Computed values

SrGeO3 (Pm-3m)
functional: r²SCAN+rVV10
shear modulus: 140 GPa
Young's modulus: 340 GPa

BaAl2Se4 (I-4, No. 82)
functional: derived from HSE06, and from the study of self-trapping (r²SCAN+rVV10, with the carrier's self-interaction removed), with any spin-orbit correction
calculated band gap, with any spin-orbit shift, less the depth of the self-trapped hole's level: 2.69 eV

KHg4InGa4Se6S6 (P1)
functional: r2SCAN meta-GGA
density: 5.50 g/cm³
energy above competing phases: 34 meV/atom
cohesive energy: 2.89 eV/atom

Ti5GeSb3 (P63/mcm, No. 193), oxygen interstitial
functional: DFT (PBEsol)
binding energy of one added O atom: 1.93 eV
volume that one added O atom takes up: 13.1 Å³
change of the cell's net moment with one O atom added: 0.00 μB

Y6Pd16In7 (Fm-3m)
functional: r2SCAN meta-GGA
energy of formation: -0.8 eV/atom

Ti2Ru4SnSi (I41/amd, No. 141)
functional: r²SCAN+rVV10
bulk modulus: 249 GPa

LuCuO2 (R-3m, No. 166)
functional: r2SCAN meta-GGA
shear modulus: 40 GPa
Young's modulus: 110 GPa

double perovskite Ba2ScSbO6
functional: r2SCAN meta-GGA
volume: 14 Å³/atom

Ag7MgAl7RuF32 (P1, No. 1)
functional: r2SCAN meta-GGA
shear modulus: 34 GPa
Young's modulus: 88 GPa

LiCdGaS3 (Pnnm, No. 58)
functional: r²SCAN+rVV10
energy of formation: -0.9 eV/atom

AgCuGaAlS4 (I-4, No. 82)
functional: r²SCAN+rVV10
net moment: 0.0 μB/atom

ThPtGe (F-43m), (110) surface
functional: r2SCAN meta-GGA
surface energy: 1.5 J/m2

Ba2PdTiO6 (Fm-3m, No. 225), (100) slab
functional: r²SCAN+rVV10
remark: may be polar
surface energy: 1.4 J/m2

CaLaSiO3N (Pnma, No. 62), (121) slab
functional: r2SCAN meta-GGA
ionization energy: 4.3 eV

In4SnTe4 (Pa-3, No. 205)
functional: r²SCAN+rVV10
bulk modulus: 25 GPa

Bi2NiO6 (P42/mnm, No. 136)
functional: r²SCAN+U
energy of formation: -1.1 eV/atom

Ga3Al2O6(AsO4) (Pmn21, No. 31)
functional: r²SCAN+rVV10, averaged at 300 K
mean hole mass: 7.47 mₑ

MgGa2SnN4 (I-42m, No. 121)
functional: r2SCAN meta-GGA
net moment: 0.0 μB/atom

W8Fe2Al (I4/mmm, No. 139)
functional: r2SCAN meta-GGA
largest atomic moment: 2.57 μB
magnetisation: 0.00 T
size of the spin polarisation at Fermi level: 0.00 %
lead of parallel spins over the best other order: -207 meV per magnetic atom

BiGaO3 (Pcca, No. 54)
functional: HSE06 hybrid DFT
volume: 14 Å³/atom

HfTi2Al (I4/mmm, No. 139), (112) slab
functional: r2SCAN meta-GGA
surface energy: 1.9 J/m2

ScNiC2 (Amm2, No. 38)
functional: r2SCAN meta-GGA
density: 5.01 g/cm³
energy above competing phases: -11 meV/atom
cohesive energy: 6.36 eV/atom
states at Fermi level: 0.29 per eV per atom

Zr2O3Se (P21, No. 4)
functional: r2SCAN meta-GGA
bulk modulus: 127 GPa

CoAl3O6 (Pc, No. 7), (10-1) slab, non-spin-polarized
functional: r2SCAN meta-GGA
remark: may be polar
surface energy: 2.0 J/m2